Calculated properties

compound	functional	remark	log10 of the forward rate constant in s⁻¹ (200 °C, per site at unit coverages)	log10 of the forward rate constant in s⁻¹ (300 °C, per site at unit coverages)	log10 of the forward rate constant in s⁻¹ (400 °C, per site at unit coverages)	log10 of the backward rate constant in s⁻¹ (300 °C, per site at unit coverages)
the reaction C2H5* + O* → C2H4* + OH* on Cu(111)	harmonic transition-state theory on optB88-vdW//rev-vdW-DF2	the same calculation in rev-vdW-DF2 missed its lab check on barriers	7.7	8.6	9.3	4.2